Computed values

According to DFT (PBE), rhombohedral S3SeSn2 (R-3m, no. 166) has a bulk modulus K of 36 GPa. According to DFT (PBEsol), rhombohedral AlGa2InS6 (R3, no. 146) has an electron effective mass of 0.11 m₀. According to r2SCAN meta-GGA, the Zn(Co) defect in trigonal CoCuSn2 (P-3m1, no. 164) (16.7% Zn-doped) has a lattice constant a of 4.053 Å, a lattice constant c of 5.053 Å, an average distance from the dopant site to its 8 nearest neighbors of 2.699 Å and a change in average atomic volume of 2.125 %. At the WC level, tetragonal LiSc (P4/mmm, no. 123) shows a cell volume per atom of 22 Å3/atom.